First-principles data

1. orthorhombic Mg3 Mo1 N3 (Cmcm), (001) plane strained biaxially by -0.8%: PBEsol calculated band-gap energy 0.00 eV
2. tetragonal B2 Hf3 (P4/mbm), using the Ta3B2 cell parameters: r2SCAN K_0 275 GPa